DFT results

DFT-r2SCAN run on K₃AgPu₂O₉ (potassium silver plutonium oxide) (space group P3̄m1, #164) finished: net magnetic moment μ = 0.00 μB/atom
DFT-r2SCAN run on Ta5Nb (space group Cmmm) finished: electric field gradient V_zz at Nb = 0.18 ×10²¹ V/m², EFG asymmetry parameter η at the Nb site = 0.82, Nb NQCC (absolute value) = 1.36 MHz, Nb NQR frequency ν_NQR (highest line) = 0.214 MHz
DFT-r2SCAN run on CaPdIn intermetallic (space group Pnma, #62) finished: shear modulus of elasticity = 24.4 GPa, elastic modulus = 65.3 GPa, Poisson's ratio = 0.34, ρ = 6.39 g/cc, bulk modulus under hydrostatic loading = 67.3 GPa, universal anisotropy factor A_U = 0.73
DFT-r2SCAN run on BaZrWN₄ (barium zirconium tungsten nitride) (space group P2₁/m, #11) finished: calculated SOC-corrected minimum direct gap = 2.22 eV
DFT-r2SCAN run on Sr₃Pd₂Pt₇ intermetallic (space group R3̄m, #166) finished: ε_1 at 633 nm = -9.3, imaginary relative permittivity (2nk) at 633 nm = 23
r2SCAN+U run on CsV₂MoO₈ (cesium vanadium molybdenum oxide) (space group P1̄, #2) finished: nearest-neighbour bond length d(V–O) = 1.62 Å, nearest-neighbour bond length d(Mo–O) = 1.89 Å, nearest-neighbour bond length d(Cs–O) = 3.21 Å
DFT-r2SCAN run on Sr3Ga2Ge4 (space group C2/m) finished: L* = 76, colour parameter a* = -1, colour coordinate b* = -2, chroma C* = 3
DFT-r2SCAN run on Hf10Si7 (space group P-31m) finished: unscreened Drude plasma frequency ħω_p = 2.69 eV, lowest bare plasma energy over all polarisations = 2.00 eV, lowest plasmon frequency = 18.45 eV, solar absorptivity of the opaque material = 47 %, daylight transmission at 10 nm thickness = 28 %, bandwidth of hyperbolic dispersion = 0.00 eV
DFT-r2SCAN run on CaScGe2 (space group Amm2) finished: net magnetic moment μ = 0.00 μB/atom
DFT-r2SCAN run on Au11Bi3 (space group Immm) finished: DOS(E_F) (with SOC) = 0.28 per eV per atom
DFT-r2SCAN run on ScPtSi₂ (scandium platinum silicide) (space group Pnma, #62) finished: formation energy per atom = -0.90 eV atom⁻¹
DFT-r2SCAN run on EuMgRuH₆ (europium magnesium ruthenium hydride) (space group F4̄3m, #216), 99Ru Mössbauer spectrum finished: Ru IS vs. Ru metal = -0.15 mm/s, Ru quadrupole interaction eQV_zz = 0.00 mm/s